First-principles data

Formula  Space group  Method  Computed band gap [eV]
Hf3ScGe4Sb4  #38  r2SCAN  0.0